We ran r2SCAN+D3(BJ) on Sb2O3 (Fd-3m) and found that its D_calc is 5.727 g cm⁻³, its nearest-neighbor distance averaged over all atoms is 1.987 angstrom, its unit-cell parameter a is 11.06 angstrom and its mean bond length between the Sb site and its 3 nearest neighbours is 1.987 angstrom. In the lab, it shows a density of 5.5 g/cm³ (senarmontite, specific gravity of mineral) and a = 11.152 Å (senarmontite, cubic, 299 K). We ran DFT-PBEsol on Sc4GaN5 (I4/mmm) and found that its D_calc is 4.866 g cm⁻³, its nearest-neighbor distance averaged over all atoms is 2.178 angstrom, its unit-cell parameter a is 3.142 angstrom, its length of lattice vector c is 22.09 angstrom and its mean bond length between the Ga site and its 6 nearest neighbours is 2.199 angstrom. When FeSbS4 (P-6m2) is calculated with PBE+D3(BJ), the D_calc is 4.485 g cm⁻³, the nearest-neighbor distance averaged over all atoms is 2.473 angstrom, the unit-cell parameter a is 3.398 angstrom, the length of lattice vector c is 11.32 angstrom and the mean bond length between the Sb site and its 6 nearest neighbours is 2.631 angstrom. When ZrH4 (Cmcm) is calculated with DFT-PBEsol, the D_calc is 3.284 g cm⁻³, the nearest-neighbor distance averaged over all atoms is 1.936 angstrom, the unit-cell parameter a is 3.205 angstrom, the length of lattice vector c is 5.738 angstrom and the mean bond length between the Zr site and its 3 nearest neighbours is 1.940 angstrom. We ran rev-vdW-DF2 on InB2N3 (Fmm2) and found that its D_calc is 4.502 g cm⁻³, its nearest-neighbor distance averaged over all atoms is 1.565 angstrom, its unit-cell parameter a is 6.316 angstrom, its lattice constant b is 8.512 angstrom, its length of lattice vector c is 4.898 angstrom and its mean bond length between the In site and its 3 nearest neighbours is 2.042 angstrom. When Co2PtCu (Cm) is calculated with DFT-PBEsol, the D_calc is 12.97 g cm⁻³, the nearest-neighbor distance averaged over all atoms is 2.494 angstrom, the unit-cell parameter a is 8.451 angstrom, the lattice constant b is 2.611 angstrom, the length of lattice vector c is 4.448 angstrom and the angle between the a and c axes of the conventional cell is 100.9 deg. When GeSiO4 (C2) (uniaxial [001] strain of +4.5%) is calculated with DFT (r2SCAN), the D_calc is 2.779 g cm⁻³, the nearest-neighbor distance averaged over all atoms is 1.658 angstrom, the shortest Si–neighbor distance in the first coordination shell is 1.616 angstrom, the longest Si bond length in the first coordination shell is 1.625 angstrom and the mean ε_trans is -2.618 %. We ran DFT-PBE on Pb2ZrSnO6 (Amm2) and found that its D_calc is 8.210 g cm⁻³ and its nearest-neighbor distance averaged over all atoms is 2.157 angstrom. When chalcopyrite CdGeP2 is calculated with DFT (r2SCAN), the D_calc is 4.564 g cm⁻³, the nearest-neighbor distance averaged over all atoms is 2.393 angstrom, the unit-cell parameter a is 5.761 angstrom, the length of lattice vector c is 10.83 angstrom and the mean bond length between the P site and its 4 nearest neighbours is 2.451 angstrom. Experiment gives CdGeP2 (I-42d) a density of 4.48 g/cm³ (chalcopyrite) and a = 5.741, c = 10.775 Å (chalcopyrite, 298 K). When 2H-CuGaO2 (P6_3/mmc) is calculated with DFT-PBEsol, the D_calc is 6.271 g cm⁻³, the nearest-neighbor distance averaged over all atoms is 1.882 angstrom, the unit-cell parameter a is 2.974 angstrom, the length of lattice vector c is 11.43 angstrom and the mean bond length between the Ga site and its 6 nearest neighbours is 1.993 angstrom. When CuGaO2 (R-3m) is measured, the density is 6.034 g/cm³ (X-ray). We ran DFT-PBE on B1 ScSb and found that its D_calc is 5.416 g cm⁻³, its nearest-neighbor distance averaged over all atoms is 2.946 angstrom, its unit-cell parameter a is 5.891 angstrom and its mean bond length between the Sb site and its 6 nearest neighbours is 2.946 angstrom. Experiment gives ScSb (Fm-3m) a = 5.86 Å (rock-salt). We ran DFT-PBE on BAlSb2 (P-4m2) and found that its D_calc is 4.892 g cm⁻³, its nearest-neighbor distance averaged over all atoms is 2.437 angstrom, its unit-cell parameter a is 4.021 angstrom, its length of lattice vector c is 5.907 angstrom and its mean bond length between the B site and its 4 nearest neighbours is 2.373 angstrom. When AlB2As3 (P-3m1) is calculated with PBE+D3(BJ), the D_calc is 4.658 g cm⁻³, the nearest-neighbor distance averaged over all atoms is 2.081 angstrom, the unit-cell parameter a is 3.363 angstrom, the length of lattice vector c is 19.91 angstrom and the mean bond length between the As site and its 3 nearest neighbours is 2.195 angstrom. When Zn2Cl3Br (P3m1) is calculated with PBE+D3(BJ), the D_calc is 3.961 g cm⁻³, the nearest-neighbor distance averaged over all atoms is 2.501 angstrom, the unit-cell parameter a is 3.606 angstrom, the length of lattice vector c is 11.80 angstrom and the mean bond length between the Zn site and its 6 nearest neighbours is 2.510 angstrom. When Ni (I4/mmm) is calculated with DFT-PBE, the D_calc is 8.995 g cm⁻³, the nearest-neighbor distance averaged over all atoms is 2.483 angstrom, the unit-cell parameter a is 2.486 angstrom, the length of lattice vector c is 3.506 angstrom and the mean bond length between the Ni site and its 12 nearest neighbours is 2.484 angstrom. Measurements on Ni (Fm-3m) find a density of 8.9 g/cm³ (fibre). We ran DFT-PBEsol on L12 Pd3Fe ((001) biaxial strain, ε = +2.4%) and found that its D_calc is 10.95 g cm⁻³, its nearest-neighbor distance averaged over all atoms is 2.697 angstrom, its shortest Pd–neighbor distance in the first coordination shell is 2.697 angstrom, its longest Pd bond length in the first coordination shell is 2.770 angstrom and its relative change in the (001) interplanar spacing is -3.065 %. When HfZr2TiSe8 (P-42m) is calculated with DFT-PBEsol, the D_calc is 6.368 g cm⁻³, the nearest-neighbor distance averaged over all atoms is 2.574 angstrom, the unit-cell parameter a is 6.513 angstrom, the length of lattice vector c is 6.397 angstrom and the average Se-site bond length (first coordination sphere) is 2.635 angstrom. We ran DFT (r2SCAN) on Sc3InN4 (I4/mmm) and found that its D_calc is 5.383 g cm⁻³ and its nearest-neighbor distance averaged over all atoms is 2.248 angstrom. When AlCo (R-3m) is calculated with DFT-PBEsol, the D_calc is 5.968 g cm⁻³, the nearest-neighbor distance averaged over all atoms is 2.465 angstrom, the unit-cell parameter a is 2.683 angstrom, the length of lattice vector c is 11.51 angstrom and the mean bond length between the Co site and its 12 nearest neighbours is 2.574 angstrom. In the lab, AlCo (B2, Pm-3m) shows a density of 6.14 g/cm³ (from lattice parameters). When Na2AgI3 (P-3m1) is calculated with DFT (r2SCAN), the D_calc is 4.651 g cm⁻³, the nearest-neighbor distance averaged over all atoms is 3.149 angstrom, the unit-cell parameter a is 4.485 angstrom, the length of lattice vector c is 10.96 angstrom and the mean bond length between the Na site and its 6 nearest neighbours is 3.208 angstrom. When MnZnTe2 (P-4m2) is calculated with DFT (LDA) (remark: not the ground state), the D_calc is 5.591 g cm⁻³, the nearest-neighbor distance averaged over all atoms is 2.620 angstrom, the unit-cell parameter a is 4.272 angstrom, the length of lattice vector c is 6.111 angstrom and the minimum distance from Zn to any other atom is 2.614 angstrom. When PbZrO3 (P4mm) is calculated with DFT-PBEsol (remark: doubtful), the D_calc is 8.029 g cm⁻³. Experiment gives PbZrO3 (Pbam) a density of 8.3 g/cm³. We ran PBE+D3(BJ) on Ca3AsTaO7 (I4mm) and found that its D_calc is 4.941 g cm⁻³, its nearest-neighbor distance averaged over all atoms is 2.047 angstrom, its unit-cell parameter a is 3.990 angstrom, its length of lattice vector c is 20.60 angstrom and its mean bond length between the As site and its 4 nearest neighbours is 1.970 angstrom. We ran PBE+D3(BJ) on TlGaSSe (P3m1) and found that its D_calc is 6.197 g cm⁻³, its nearest-neighbor distance averaged over all atoms is 2.544 angstrom, its unit-cell parameter a is 3.867 angstrom, its length of lattice vector c is 15.93 angstrom and its mean bond length between the Tl site and its 4 nearest neighbours is 2.680 angstrom.